DFT results

Q: What does LDA give for YOs2Ge2 (space group I4/mmm) (remark: without LO-TO splitting)?
A: The highest-frequency Γ mode without LO–TO splitting is 281 1/cm.

Task: estimate the PBEsol result for VHg₅Ag₂ (space group I4/mmm) (remark: without LO-TO splitting).
Answer: highest-frequency Γ mode without LO–TO splitting 139 1/cm

Task: estimate the GAM result for ordered Mg₀.₅Hg₀.₅S₀.₇₅Se₀.₂₅ (space group Cmm2) (remark: without LO-TO splitting).
Answer: highest-frequency Γ mode without LO–TO splitting 310 1/cm

Q: What does MEAM (force field) give for Cr₅Co (space group Cmmm) (remark: without LO-TO splitting)?
A: The highest-frequency Γ mode without LO–TO splitting is 258 1/cm.

Q: What does MACE-MPA-0 (machine-learned potential) give for Sc₄AsTe₄ (space group I4/m) (remark: without LO-TO splitting)?
A: The highest-frequency Γ mode without LO–TO splitting is 209 1/cm.

Q: What does PET-OMat-S (machine-learned potential) give for Sr2CoBiO6 (space group I4/m) (remark: without LO-TO splitting)?
A: The highest-frequency Γ mode without LO–TO splitting is 505 1/cm.

Q: What does r2SCAN give for LiHfIrGe (space group F4̄3m) (remark: without LO-TO splitting)?
A: The highest-frequency Γ mode without LO–TO splitting is 397 1/cm.

Task: estimate the PET-OMat-S (machine-learned potential) result for Y₂MnPt₉ (space group I4/mmm) (remark: not the ground state; without LO-TO splitting).
Answer: highest-frequency Γ mode without LO–TO splitting 265 1/cm

Task: estimate the PET-OMat-S (machine-learned potential) result for Co2Fe2PtNi3 (space group I4mm) (remark: without LO-TO splitting).
Answer: highest-frequency Γ mode without LO–TO splitting 258 1/cm

Q: What does r2SCAN give for a sheet of HfZrS2Te2 (remark: doubtful: the k-mesh, or the interpolation on it, may be too coarse; without LO-TO splitting)?
A: The highest-frequency Γ mode without LO–TO splitting is 298 1/cm.

Task: estimate the PET-OMat-S (machine-learned potential) result for HgZn₆Se₇ (space group R3m) (remark: without LO-TO splitting).
Answer: highest-frequency Γ mode without LO–TO splitting 225 1/cm

Task: estimate the MACE-MPA-0 (machine-learned potential) result for BaMgSi (space group P6₃/mmc) (remark: without LO-TO splitting).
Answer: highest-frequency Γ mode without LO–TO splitting 276 1/cm